1. Co3 Ga2 Mn3 (space group Pmmm): r²SCAN average QTAIM charge of Mn 0.41 e, average QTAIM charge of Co -0.23 e, average QTAIM charge of Ga -0.27 e
2. Sc1 Sn2 Y1 (space group Pmc2$_{1}$): r²SCAN average QTAIM charge of Y 1.52 e, average QTAIM charge of Sc 1.43 e, average QTAIM charge of Sn -1.47 e